When neutral tellurium on the selenium site (site 2 of 2) in a sheet of Mo4S5Se2Te (calculated in a cell of 36 atoms) is calculated with HISS (remark: doubtful), the electron affinity is 3.68 eV.